compound; space group; functional; result
monoclinic Y6SbSe5; C2/m; r²SCAN+rVV10; "imaginary part of the dielectric constant due to interband transitions at 0.5 eV 56; imaginary part of the dielectric constant due to interband transitions at 0.75 eV 22; imaginary part of the dielectric constant due to interband transitions at 1 eV 8.1; imaginary part of the dielectric constant due to interband transitions at 1.25 eV 4.4; imaginary part of the dielectric constant due to interband transitions at 1.5 eV 3.0; imaginary part of the dielectric constant due to interband transitions at 2 eV 2.0"
tetragonal LaMg2Rh2; I4/mmm; r2SCAN meta-GGA; "imaginary part of the dielectric constant due to interband transitions at 3 eV 16; imaginary part of the dielectric constant due to interband transitions at 5 eV 4.3"
SrCu3Ga2; Cmcm; r2SCAN meta-GGA; "imaginary part of the dielectric constant due to interband transitions at 3 eV 11; imaginary part of the dielectric constant due to interband transitions at 5 eV 5.3"
orthorhombic Co3B; Pnma; r2SCAN meta-GGA; "imaginary part of the dielectric constant due to interband transitions at 3 eV 14; imaginary part of the dielectric constant due to interband transitions at 5 eV 8.2"
monoclinic Rh2CuZn; Cm; r2SCAN meta-GGA; "imaginary part of the dielectric constant due to interband transitions at 3 eV 15; imaginary part of the dielectric constant due to interband transitions at 5 eV 6.1"
cubic Ba2TiNbO6; Fm-3m; r²SCAN+U; "imaginary part of the dielectric constant due to interband transitions at 0.5 eV 0.65; imaginary part of the dielectric constant due to interband transitions at 0.75 eV 0.18; imaginary part of the dielectric constant due to interband transitions at 1 eV 0.07; imaginary part of the dielectric constant due to interband transitions at 1.25 eV 0.03; imaginary part of the dielectric constant due to interband transitions at 1.5 eV 0.04; imaginary part of the dielectric constant due to interband transitions at 2 eV 0.05"
monoclinic Ni8Al2Sn; C2/m; r2SCAN meta-GGA; "imaginary part of the dielectric constant due to interband transitions at 3 eV 8.0; imaginary part of the dielectric constant due to interband transitions at 5 eV 11"
KEuGeS4; P21; r²SCAN+rVV10; "imaginary part of the dielectric constant due to interband transitions at 3 eV 0.09; imaginary part of the dielectric constant due to interband transitions at 5 eV 4.0"